Within r²SCAN+rVV10, the Ag2Ga2Te3Se (110) surface (C2) is found to have a surface energy of 0.42 J/m2.

SrCaMgSi2O7 (P21) was studied in r²SCAN+rVV10, where its calculated band gap equals 5.20 eV.

Ga2SiTe (I-42d) was studied in a fit to the RPA's screening (on r²SCAN's bands), where its inverse range of the screening equals 1.17 Å⁻¹.

La2Mn6Rh7RuO24 (R-3) was studied in HSE06, where its volume equals 10.5 Å³/atom.

Sodium at the zinc position (NaZn) in wurtzite ZnSe was studied in r²SCAN, against HSE06's band edges, where its defect's acceptor level, above the valence-band top equals 0.22 eV and its defect's deepest level, from the nearer band edge equals 0.22 eV.

SiS (Cmc21) was studied in r²SCAN+rVV10, where its density equals 2.26 g/cm³, its energy above competing phases equals 75 meV/atom and its cohesive energy equals 4.43 eV/atom. In the lab, SiS (phase not stated) shows a density of 1.853 g/cm³ (288 K).

tetragonal Cu2CdGeSe4 (NM calculation) was studied in r²SCAN+rVV10, where its density equals 5.73 g/cm³ and its cohesive energy equals 3.46 eV/atom. Experiment gives Cu2CdGeSe4 (α, stannite type, I-42m) a density of 5.45 g/cm³.

the Ba2ZnTeO6 (111) surface (Fm-3m) was studied in r2SCAN, where its surface energy equals 0.96 J/m2.